Formula, Case, Theory, Remark, "Calculated HOMO–LUMO gap of the thin slab before the step, including surface states [eV]", Highest occupied level of the slab relative to the vacuum level before reaction [eV], "Position of the slab's lowest empty level prior to reaction, with the vacuum level set to zero [eV]", "Calculated band gap of the thin slab at the transition state, including surface states [eV]", "Calculated thin-slab energy gap with the products still on the surface, taking surface states into account [eV]"
"SiO2 (amorphous, F coverage 4.1 nm⁻²)", "etch step (*O)2SiF2 + H2O(g) → (*O)SiF2(OH) + *OH (H2O breaking the Si-O back bond; once the site has reacted with 1 HF), Si center, neighbors before reaction F (1.56 Å), F (1.57 Å), O (1.60 Å) and O (1.60 Å), scission of the 1.60 Å bond, 1.45 nm² cell", HSE06-D3(BJ)//r²SCAN+rVV10, "one edge is a state of the slab's back; one patch of a glass that a learned potential made; one site of one small amorphous model; the surface is metastable, as it has a lower form", 7.67, -9.83, -2.16, 7.65, 7.55